First-principles data

monoclinic HfO2 (space group P21/c), Zr on Hf's site next to a vacancy of O, on the O site with 4 Hf neighbours at a mean 2.20 Å, net spin 1 μB at charge +1 and 0 μB at charge 0, in a metastable form at charge +1 by HISS => mass-weighted displacement ΔQ between the charge states (+1/0) 2.78 amu^½ Å, largest displacement of an atom between the charge states (+1/0) 0.10 Å